DFT results

Crystal  Symmetry  Method  Heat of formation [eV/atom]  experiment
Pr3Pd2Ge3  Cmcm  r²SCAN  -0.97  -
Mg4ZnS5  R3m  r²SCAN  -1.50  -
ilmenite-type ZnTiO3  -  r2SCAN+U  -2.67  formation enthalpy -309.1 kcal/mol (298 K)
Cs3FeBr5  I4/mcm  r²SCAN  -1.64  -
zinc blende GaP  -  r²SCAN  -0.53  formation enthalpy -101 kJ/mol
Cd3BeS4  Pmn21  HSE06  -0.85  -
Rb2Te3  Pnma  r2SCAN+rVV10  -0.87  -
Ba3CoO5  P4/ncc  r²SCAN  -2.41  -
Li2Ni3F8  P4332  r²SCAN  -2.50  -
Cs3P2  C2/c  HSEsol  -0.38  -
NiRhBe2  Fm-3m  r²SCAN  -0.60  -
La5O2NS4  P21/m  HSE06+D3  -2.64  -